crystal, symmetry, functional, result, experiment
SnZnCu6, "P-1, no. 2", r2SCAN, ρ_calc 8.24 g/cm^3; ΔE vs. competing phases 24 meV atom⁻¹; E_coh per atom 3.53 eV per atom; N(EF) 0.29 per eV per atom, -
Ti3HfN, "Pmn21, no. 31", r2SCAN, ρ_calc 7.18 g/cm^3; ΔE vs. competing phases 53 meV atom⁻¹; E_coh per atom 5.88 eV per atom; N(EF) 0.59 per eV per atom, -
Al3In2N5, "C2, no. 5", r2SCAN, ρ_calc 5.17 g/cm^3; ΔE vs. competing phases 48 meV atom⁻¹; E_coh per atom 4.92 eV per atom, -
SnTi2O4, "C2/m, no. 12", r²SCAN+U+rVV10, ρ_calc 5.11 g/cm^3; ΔE vs. competing phases 201 meV atom⁻¹, -
PtSnO6C, "P1, no. 1", r²SCAN+rVV10, ρ_calc 6.96 g/cm^3; ΔE vs. competing phases 203 meV atom⁻¹; E_coh per atom 4.95 eV per atom, -
Fe2Sc3Si3, "Cmcm, no. 63", r2SCAN, ρ_calc 4.29 g/cm^3; ΔE vs. competing phases 4 meV atom⁻¹; E_coh per atom 5.10 eV per atom; N(EF) 0.35 per eV per atom, -
Cu2RhSc, "P3, no. 143", r2SCAN, ρ_calc 8.10 g/cm^3; ΔE vs. competing phases 34 meV atom⁻¹; E_coh per atom 4.82 eV per atom; N(EF) 0.30 per eV per atom, -
ScSbF6, "P1, no. 1", r²SCAN+rVV10, ρ_calc 3.74 g/cm^3; ΔE vs. competing phases 46 meV atom⁻¹; E_coh per atom 4.89 eV per atom, -
TiFeLaSrSiN3, "P4/nmm, no. 129", r2SCAN, ρ_calc 5.53 g/cm^3; E_coh per atom 5.57 eV per atom; N(EF) 0.164 per eV per atom, -
Ga2GeO5, C2/c, r2SCAN, ρ_calc 6.24 g/cm^3; ΔE vs. competing phases 28 meV atom⁻¹; E_coh per atom 4.93 eV per atom, Ga2GeO5 (Pnnm): density = 4.98 g/cm³
Ga2OC2N4, "Cm, no. 8", r²SCAN+rVV10, ρ_calc 3.07 g/cm^3; ΔE vs. competing phases 233 meV atom⁻¹; E_coh per atom 5.22 eV per atom, -
CaBiPO4Cl2, "C2, no. 5", r²SCAN+rVV10, ρ_calc 4.36 g/cm^3; E_coh per atom 4.82 eV per atom, -
VScN2, "Fd-3m, no. 227", PBEsol, ρ_calc 5.38 g/cm^3; ΔE vs. competing phases 94 meV atom⁻¹; N(EF) 0.53 per eV per atom, -
Bi2O3 (bismuth sesquioxide), "P-3m1, no. 164", r2SCAN, ρ_calc 10.10 g/cm^3; ΔE vs. competing phases 104 meV atom⁻¹; E_coh per atom 3.80 eV per atom, "Bi2O3 (P21/c): cohesive energy = 1735.6 kJ/mol (298 K, enthalpy of atomisation at 298.15 K); Bi2O3 (α, P21/c): density = 9.4 g/cm³ (X-ray density)"
VMg3N2Se2, "Cmcm, no. 63", r²SCAN+rVV10, ρ_calc 4.19 g/cm^3; ΔE vs. competing phases 95 meV atom⁻¹; E_coh per atom 4.44 eV per atom; N(EF) 0.15 per eV per atom, -
Cu4Nb3WO12, Cm, r2SCAN, ρ_calc 5.24 g/cm^3; ΔE vs. competing phases 102 meV atom⁻¹; E_coh per atom 5.84 eV per atom, -